crystal, space group, functional, volumetric mass density [g/cm3], mean nearest-neighbour distance [angstrom], a-axis lattice constant [angstrom], c-axis length [angstrom], average of the 8 shortest interatomic distances from the Mg site [angstrom]
BaRh2Mg3, P6/mmm, DFT-r2SCAN, 5.220, 2.815, 6.284, 3.870, 2.897